The reaction O-H* + Mo(MeCp)(CO)2(NO) → O-Mo(CO)2(NO)* + MeCpH (Mo(MeCp)(CO)2(NO) = dicarbonyl(methylcyclopentadienyl)(nitrosyl)molybdenum) on methylated amorphous SiO2 (a model of SiOCH), with 2.8 Si-CH3 and 1.4 OH per nm² (1.45 nm² cell, gas at 10 Pa) was studied in transition-state theory on HSE06-D3(BJ)//r2SCAN+rVV10 (remark: r2SCAN+rVV10 missed its lab check on sticking probabilities; one patch of a glass that a learned potential made; the slab may have a lower form), where its log10(r$_{net}$ / s⁻¹) per site at 150 °C, competing reactions neglected equals -8.5, its log10(r$_{net}$ / s⁻¹) per site at 250 °C, competing reactions neglected equals -6.7, its log10(r$_{net}$ / s⁻¹) per site at 350 °C, competing reactions neglected equals -5.9 and its log10(r$_{net}$ / s⁻¹) per site at 450 °C, competing reactions neglected equals -5.3.